DFT results

a free-standing (010) film of 6 cation layers cut from polar orthorhombic (Pca21) ZrO2, polar axis c, with 2 × (O replaced by NH) on each face per 27 Å² cell / HSE06 on r2SCAN+rVV10 geometries (remark: not checked against measurements) / surface energy (mean of both faces, relative to the crystal and free NH3 and H2O at 0 K): 2.75 J/m2 / E_form referenced to monoclinic P21/c bulk and free molecular NH₃ and H₂O at 0 K: 829.3 meV per cation / energy of the parent bulk crystal relative to the bulk monoclinic (P21/c) phase: 62.7 meV per cation / reaction energy relative to the bare film per O replaced by NH, with NH₃ consumed and H₂O released (negative if favorable): 0.839 eV
free-standing (1̄11) slab of monoclinic (P21/c) HfO₂ with 5 cation layers, with 4 × (O added as a peroxide) on each face per 44 Å² cell / PBEsol on r2SCAN+rVV10 geometries (remark: not checked against measurements) / surface energy (mean of both faces, relative to the crystal and free O2 at 0 K): 1.99 J/m2 / energy with respect to the bulk monoclinic (P21/c) phase and isolated O₂ at 0 K: 539.8 meV per cation / peroxide formation energy per added O, referenced to the clean slab and O₂ (negative = exothermic): 0.549 eV / unsigned vacuum potential jump ΔV_vac between opposite faces: 0.00 eV
free-standing α-PbO₂-type (Pbcn) TiO₂(100) slab with 8 cation layers, indexed on a 4.5 × 5.5 × 4.9 Å cell, bare / one-shot HSE06 on r2SCAN+rVV10 orbitals and geometries (remark: not checked against measurements) / surface energy (mean of both faces): 1.28 J/m2
a free-standing (-111) film of 5 cation layers cut from monoclinic (P21/c) Hf0.5Zr0.5O2, Hf and Zr in alternate planes, at -3% biaxial strain, bare / r2SCAN+rVV10 (remark: not checked against measurements) / surface energy (mean of both faces, relative to the equally strained crystal): 1.33 J/m2 / energy relative to the unstrained bulk monoclinic (P21/c) phase: 433.6 meV per cation / energy of the equally strained parent crystal relative to the unstrained bulk monoclinic (P21/c) phase: 91.1 meV per cation / unsigned vacuum potential jump ΔV_vac between opposite faces: 0.08 eV
isolated slab of 6 cation layers cleaved from bulk Fm-3m fluorite CeO₂ parallel to (100), bare / one-shot HSE06 on r2SCAN+rVV10 orbitals and geometries (remark: not checked against measurements) / surface energy (mean of both faces): 1.51 J/m2 / energy relative to the bulk cubic (fluorite, Fm-3m) phase: 462.6 meV per cation
intermetallic Ni₂Al₃(022̄1) (P3̄m1), outer planes as cut: Al2/Al/Ni/Ni at depths of 0.0/0.1/0.8/0.9 Å, axes: 4.0 × 4.0 × 4.9 Å / rev-vdW-DF2 (remark: not checked against measurements) / surface energy (at mid-range chemical potentials): 1.90 J/m2 / surface energy (Al-poor limit): 2.02 J/m2 / surface energy (Al-rich limit): 1.78 J/m2
unsupported ultrathin film of alpha-phase Al₂O₃ (corundum, R3̄c) consisting of 6 cation layers parallel to (112̄0), indexed on a 4.8 × 4.8 × 13.0 Å cell, at -2% biaxial strain, bare / PBEsol on r2SCAN+rVV10 geometries (remark: not checked against measurements) / surface energy (mean of both faces, relative to the equally strained crystal): 2.12 J/m2 / energy relative to the bulk α (corundum, R-3c) phase without strain: 418.5 meV per cation / energy of the equally strained crystal that it was cut from relative to the bulk α (corundum, R-3c) phase without strain: 42.3 meV per cation / unsigned vacuum potential jump ΔV_vac between opposite faces: 0.00 eV
zirconium trialuminide (ZrAl₃) (I4/mmm), (112)-oriented surface, outer planes as cut: Al2/Zr/Al/Al2 at depths of 0.0/0.6/0.7/1.3 Å, axes: 4.0 × 4.0 × 17.3 Å / rev-vdW-DF2 (remark: not checked against measurements) / surface energy (at mid-range chemical potentials): 1.49 J/m2 / surface energy (Al-poor limit): 1.54 J/m2 / surface energy (Al-rich limit): 1.43 J/m2
substrate-free (100) film of beta-Ga₂O₃ (C2/m) made up of 6 cationic layers, indexed on a 12.2 × 3.0 × 5.8 Å cell, at -2% biaxial strain, bare / PBEsol on r2SCAN+rVV10 geometries (remark: not checked against measurements) / surface energy (mean of both faces, relative to the equally strained crystal): 0.52 J/m2 / energy relative to the bulk β (C2/m) phase without strain: 109.1 meV per cation / energy of the equally strained crystal that it was cut from relative to the bulk β (C2/m) phase without strain: 17.7 meV per cation / unsigned vacuum potential jump ΔV_vac between opposite faces: 0.00 eV
6-cation-layer free-standing (0001) slab of hexagonal wurtzite AlN (P63mc), 2×2 cell, with 3 × (F⁻ added on the positive face and H⁺ added on the negative face) per 33 Å² cell / r2SCAN on r2SCAN+rVV10 geometries (remark: not checked against measurements) / surface energy (mean of both faces, relative to the crystal and free HF at 0 K): -0.10 J/m2 / ΔE vs. bulk WZ (P63mc) + free HF at 0 K: -18.0 meV per cation / energy of reaction of the pristine film with HF, per charge pair formed on its faces (negative if exothermic): -5.457 eV